Formula & Space group & Functional & Remark & Magnetic moment per atom [μB/atom] \\
\hline
Li₂AgF₆ & C2/m & DFT-r2SCAN & - & 0.0 \\
sodium orthoantimonate (Na₃SbO₄) & P2/c & DFT-r2SCAN & - & 0.0 \\
cesium hexafluorotantalate (CsTaF₆) & P4₂/mcm & DFT-r2SCAN & - & 0.0 \\
Na3Sr3GaP4 & P63mc & r2SCAN+rVV10 & - & 0.0 \\
KFePdF₆ & Pmmm & r2SCAN+U & - & 0.0 \\
NaMg₃InS₅ & C2/m & DFT-r2SCAN & - & 0.0 \\
NbFeB & P6̄2m & DFT-PBE & - & 0.1 \\
Cs₂AgCuCl₅ & P4/mmm & DFT-r2SCAN & - & 0.0 \\
Ti₅As₆ & P3̄1c & DFT-r2SCAN & - & 0.0 \\
gadolinium metaborate (GdB₃O₆) & C2/c & DFT-PBE & - & 0.0 \\
Lu₂Ag₂In & P4/mbm & DFT-PBE & - & 0.0 \\
Na₂GeTeO₆ & P3̄1c & DFT-HSE06 & - & 0.0 \\
thulium disulfide (TmS₂) & P2₁/c & DFT-r2SCAN & 4f moments left out & 0.0 \\
NaOsAsO₆ & P312 & DFT-r2SCAN & - & 0.0 \\
KCo₂F₆ & Cm & r2SCAN+U & - & 0.1 \\
Mg2Si & Fm-3m & HSEsol & - & 0.0 \\
TiNb₃O₆ & R3̄ & DFT-PBE & - & 0.0 \\
ordered TiNb₂Hg₀.₅Zn₀.₅ & Pmmm & DFT-r2SCAN & - & 0.0 \\
YInSe₂Br₂ & Pmm2 & r2SCAN+rVV10 & - & 0.0 \\
Rb₃U₂Cl₉ & R3̄c & r2SCAN+rVV10 & - & 0.0 \\
LiMn₃O₂(BO₃) & Ama2 & r2SCAN+U & - & 0.0 \\
MnCrCl₆ & C2 & r2SCAN+U & - & 0.0 \\
Sr₃Mn₂Cu₂As₄ & Immm & DFT-r2SCAN & - & 0.0 \\
Li₂TiWO₆ & R3 & DFT-r2SCAN & - & 0.0 \\
NiRh & P4/mmm & DFT-PBEsol & - & 0.0 \\
YbSbO4 & I41md & DFT-HSE06 & - & 0.2 \\
RbFe₂Cl₆ & P3m1 & r2SCAN+U & - & 0.0 \\
yttrium oxysulphide (Y₂O₂S) & Pnma & DFT-r2SCAN & - & 0.0 \\
K₃CrF₆ & Fm3̄m & r2SCAN+U+rVV10 & the magnetic order is undecided & 0.3 \\
GaMoO₃ & R32 & r2SCAN+U & - & 0.0 \\
LiMg₂InTe₄ & Pc & r2SCAN+rVV10 & - & 0.0 \\
Cs₂BaEuCl₆ & R3 & DFT-PBE & - & 0.7 \\